Crystal  Space group  Case  Functional  Surface energy γ [J/m^2]
rhombohedral ordered W<sub>1.5</sub>Mo<sub>1.5</sub>Al  R32, #155  (10-10) face, 4.0 Å slab  PET-MAD-S 1.6 (machine-learned potential)  2.86